According to r2SCAN+rVV10, P21/c La2SiO5(010) on Im-3m Mo(100) (remark: this method missed its lab check) has a film material's bulk k-value (static, out-of-plane) of 14.5 and a bulk-crystal electronic permittivity of the film material in the film's out-of-plane direction of 3.65.

At the r2SCAN+rVV10 level, Pmc21 ScAlN2(110) on Fm-3m Pt(110) (remark: this method missed its lab check) shows a film material's bulk k-value (static, out-of-plane) of 10.3 and a bulk-crystal electronic permittivity of the film material in the film's out-of-plane direction of 5.37.

According to r2SCAN+rVV10, I41/amd HfSiO4(101) on monolayer MoS2 (remark: this method missed its lab check) has a film material's bulk k-value (static, out-of-plane) of 11.4 and a bulk-crystal electronic permittivity of the film material in the film's out-of-plane direction of 3.77.

At the r2SCAN+rVV10 level, ML tungsten disulfide covered by hafnium silicate (101) (remark: this method missed its lab check) shows a film material's bulk k-value (static, out-of-plane) of 11.4 and a bulk-crystal electronic permittivity of the film material in the film's out-of-plane direction of 3.77.